the dissociation of adsorbed CH3CC into adsorbed CH2CC and H on the Hf/N-terminated HfN(100) surface was studied in optB88-vdW//rev-vdW-DF2 (remark: the same calculation in rev-vdW-DF2 missed its lab check), where its energy barrier for the surface reaction from the adsorbed initial state equals 1.06 eV.
the surface reaction Si3H8(a) → SiH3SiH2(a) + SiH3(a) on Si-terminated Mo3Si(110) with F preadsorbed at 14.8 atoms nm⁻² (simulation cell of 1.35 nm² in the surface plane) was studied in harmonic transition-state theory on r²SCAN+rVV10//rev-vdW-DF2 (remark: the same calculation in rev-vdW-DF2 missed its lab check on clean surfaces' barriers; the surface itself rearranges; the layer rearranges into a higher form than its reference, and a lower one may exist; the layer rearranges into a lower form than its reference; the layer has a lower arrangement that the search missed; counts from the reactant's rearranged layer; the top may be too high, as its layer is in a higher form than the reactant's; may include a further rebuilding of the surface; the barrier may be too low, as DFT didn't follow the whole path; an earlier saddle may be higher), where its base-10 logarithm of the per-site reverse rate constant in s⁻¹ at 300 °C and unit coverages equals -15.8.
Within PBEsol on rescaled r²SCAN geometries, a suspended (111)-oriented film, 1.82 nm in thickness, of OsAl [Pm-3m, #221] (21-atomic-layer slab, Al termination on both surfaces, 300 K, current ∥ [10-1]) (remark: not checked against measurements) is found to have a ballistic conductance per width G/W at -0.2 eV relative to the Fermi level of 21.7 G₀/nm, a ballistic conductance per width G/W at -0.1 eV relative to the Fermi level of 20.5 G₀/nm, a ballistic conductance per width G/W at +0.1 eV relative to the Fermi level of 19.2 G₀/nm and a ballistic conductance per width G/W at +0.2 eV relative to the Fermi level of 17.7 G₀/nm.
Mn on Ti's site in anatase TiO2 [I41/amd] (charge -1, spin 2, about D2d symmetry, nucleus: Ti with 6 O at 1.92 to 2.02 Å, 3.02 Å from the atom with the most spin, mean of 4 alike) was studied in HSE06 (remark: hardly checked against measurements for such a metal), where its ⁴⁷Ti Fermi contact term a_iso equals -0.73 MHz and its dipolar hyperfine constant T for ⁴⁷Ti (A∥ = a_iso + 2T) equals -0.20 MHz.
Within DD-PBE0 on HSE06 geometries, Hf on Al's site next to a vacancy of Al in α-Al2O3 [R-3c] (charge 0, spin 1, about C1 symmetry, nucleus: Al with 6 O at 1.83 to 1.96 Å, 1.88 Å from the atom with the most spin) is found to have a ²⁷Al quadrupolar coupling constant of -1.89 MHz and a net spin within the atom's Voronoi cell of -0.004 electrons.
TS2 for Si–N bond cleavage of Si(NH2)(OH)2–N(SiH3)2 by HF2⁻/NH4⁺ in water, a cluster model of Si₃N₄ (3 further explicit waters, etchant at 1 mol/L, its parts already together, associative path; at this point: Si-F forms) was studied in ωB97M-V/SMD//B3LYP-D4, where its Wiberg bond index of the Si–N bond to the leaving group equals 0.63, its IAO atomic charge at the Si centre equals 1.83 e, its leaving-nitrogen IAO charge equals -1.34 e and its forming-bond Si–F Wiberg index equals 0.14.
Within LAK on r²SCAN geometries, an O atom (neighbours Zn at 1.95 Å (which has 4 O), Ga at 1.96 Å (3 O), Zn at 1.98 Å (4 O), In at 2.21 Å (5 O); 3.21 Å from the defect) at an O vacancy (charge 0; the missing O was bonded to 1 Ga and 2 Zn; nearest metals Zn at 1.3 Å, Ga at 1.6 Å, Ga at 2.8 Å, Zn at 2.9 Å and Zn at 3.4 Å) in amorphous InGaZnO_x (In/Ga/Zn molar ratio 1/3/6) (remark: such values missed their lab check; a learned potential made the glass; the sign means little, as η is near 1) is found to have a nuclear quadrupole coupling constant C_Q of ¹⁷O of 1.78 MHz and a quadrupolar asymmetry parameter ηQ of 0.91.
Si-H oxidation at an edge Si(OH)-H site of an H-terminated Si₁₀ cluster model of Si(100), by aqueous H2O2/HCl (3 more explicit waters, c(etchant) = 1 mol/L, etchant preassembled, oxidation in multiple steps) was studied in PBE0-D3(BJ)/SMD//B3LYP-D4 (remark: this method missed its lab check), where its relative Gibbs energy of the pre-reactive complex (25 °C, separated reactants as zero) equals 16.5 kJ/mol, its Gibbs free energy of the first transition state (Si-O bond formation and H transfer) relative to the separated reactants at 25 °C equals 50.5 kJ/mol, its G_rel of the 1st intermediate (adduct, T = 25 °C, referenced to separated reactants) equals 44.3 kJ/mol, its ΔG of the second intermediate vs. separated reactants (adduct, 25 °C) equals 51.6 kJ/mol, its Gibbs energy of the third transition state relative to the separated reactants (H-O forms, Si-H breaks, O-O breaks and 2 H transfers, 25 °C) equals 100.3 kJ/mol and its relative Gibbs energy of the post-reaction complex (25 °C, separated reactants as zero) equals -429.3 kJ/mol.
SiF on Si-terminated tetragonal WSi2(112) with 12.1 preadsorbed O atoms per nm² (simulation cell of 1.24 nm² in the surface plane) was studied in RPBE//rev-vdW-DF2 (remark: the same calculation in rev-vdW-DF2 missed its lab check on clean surfaces; the surface itself rearranges; the layer rearranges into a higher form than its reference, and a lower one may exist; an adsorbed state may be short-lived; may include a further rebuilding of the surface), where its formation energy taking HF(g), SiH4(g) and H2(g) as reference states equals -0.21 eV and its ΔΔE_ads vs. clean surface (positive = weaker binding) equals 0.65 eV.
The (Ag(Zn) + Li(Zn)) complex in ZnO (charge 0, spin 1, about Cs symmetry, nucleus: Zn with 4 O at 1.92 to 2.01 Å, 3.34 Å from the atom with the most spin, mean of 2 alike) was studied in r²SCAN on HSE06 geometries, where its net spin within the atom's Voronoi cell equals 0.008 electrons.
Within r²SCAN+rVV10, perovskite BaZrO3 with 1 Zn for Ba in 8 formula units (stress-free, space group P1, pseudocubic axes a ≤ b ≤ c) (remark: not checked against measurements; includes local shifts around the defects) is found to have an average polar displacement of Zr along a of 0.012 Å, a polar displacement parallel to b averaged over zirconium sites of 0.045 Å and an average polar displacement of Zr along c of 0.060 Å.
Within LDA, polar orthorhombic (Pca21) ZrO2 with La on 9.38% of the cation sites and V on 9.38% of the cation sites (stress-free, one quasi-random Zr26La3V3O64 cell) (remark: not checked against measurements; uncertain, as one strain is very soft) is found to have a BH of 159 GPa and a Hill average of the shear modulus, μH of 74 GPa.